DFT results

[r²SCAN] Hf at the coincidence interface of Mo(110) with bcc Ta(110), most stable site, one solute atom per 0.63 nm², matched at 9:8 surface cells, rotated by 19.5°, Ta strained by 1.1% and 1.1% (remark: an idealized interface, with no sites tried inside the Ta; an atom of the conductor has entered the other material): shortest Hf-Mo distance from the solute = 2.76 Å, Bader charge of the Hf solute = 1.16 e, hafnium solute atomic volume from Voronoi analysis = 16.2 Å^3